We ran revTPSS on ZrMoNbN3 (space group P3m1) (remark: doubtful: it includes the strain energy of another functional's geometry) and found that its formation energy is -0.95 eV/atom. When ZnAlBO4 (space group I-4) (+0.8% biaxial strain in the (001) plane) is calculated with r2SCAN, the calculated band gap is 4.70 eV.